First-principles data

r2SCAN run on a-In–Ga–Zn–O with cation ratio In:Ga:Zn = 1:4:1, Ga atom (bonded to 4 O; 2.43 Å from the defect) at an O vacancy holding two H (charge +2; as one H on metal and a hydroxyl; the missing O was bonded to 1 In, 1 Ga and 1 Zn; nearest metals Ga at 2.0 Å, In at 2.2 Å, Zn at 2.2 Å, Ga at 3.2 Å and Ga at 3.8 Å) (remark: such values missed their lab check; a learned potential made the glass; the sign means little, as η is near 1) finished: quadrupole coupling C_Q of ⁷¹Ga = -21.8 MHz, field-gradient asymmetry η = 0.97
HSE06 on r2SCAN geometries run on amorphous In-Ga-O with In:Ga = 2:1, Ga atom (bonded to 5 O; 3.47 Å from the defect) at an O vacancy holding one H (charge -1; as H on metal; the missing O was bonded to 3 In and 1 Ga; nearest metals In at 1.9 Å, Ga at 2.1 Å, In at 2.1 Å, In at 2.6 Å and In at 3.3 Å) (remark: such values missed their lab check; a learned potential made the glass; the structure isn't a minimum in HSE06; it may ionize in a larger cell; metals trap two of the electrons, and in HSE06 such forms are almost never as stable as charge +1) finished: quadrupole coupling C_Q of ⁷¹Ga = -15.0 MHz